First-principles data

With r²SCAN+U, we obtain for Na2CuMnO4 (C2/m) a ΔH$_{f}$ of -1.66 eV atom⁻¹. Calculations on Ba2LaPuO6 (Fm-3m) with r²SCAN yield a ΔH$_{f}$ of -3.23 eV atom⁻¹. With GGA-PBE, we obtain for Rb$_{2}$Mn$_{5}$Te$_{6}$ (F222, orthorhombic) a ΔH$_{f}$ of -0.46 eV atom⁻¹. With r²SCAN+U, we obtain for YCrF$_{6}$ (Fm$\bar{3}$m, cubic) a ΔH$_{f}$ of -3.73 eV atom⁻¹.